ordered GaAs0.5P0.5 (space group Pmc2_1, #26), (1,1) superlattice / r2SCAN+rVV10 / atomic volume 21 A^3/atom
Li-Mg-Y-Ag compound LiMgYAg (space group Pmm2, #25), (2,2) superlattice / HSE06 (remark: doubtful: it relaxed to a cell whose proportions differ from the given one's by over 8%) / atomic volume 22 A^3/atom
titanium tin oxide TiSnO4 (space group P2/c, #13), (1,1) superlattice / r²SCAN / atomic volume 11 A^3/atom
HNbSe2 (space group R3m, #160) / HSE06+D3(BJ) / atomic volume 16 A^3/atom
SrPt3B (space group P4mm) / PET-OMAD-S (machine-learned potential) / atomic volume 16 A^3/atom
ordered Sn0.5Ge0.5Se0.25S0.25Te0.5 (space group Pm, #6), (1,1) superlattice / MACE-MPA-0 (machine-learned potential) / atomic volume 28 A^3/atom
hafnium gallium carbide Hf2GaC (space group R-3m, #166) / r²SCAN / atomic volume 16 A^3/atom
Ti4Ag (space group I4/mmm) / MACE-MPA-0 (machine-learned potential) / atomic volume 17 A^3/atom